Compound	Symmetry	Method	Cell volume per atom [Å^3/atom]
LaIrNi	Imma	r²SCAN+rVV10	17.4
Ta₂MoB₄	Immm	DFT-r2SCAN	10.1
La₃ZnCdSn₂	Imm2	AM05	28.6
LiSr₂AgAs₂	P6̄m2	MACE-MPA-0 (machine-learned potential)	24.6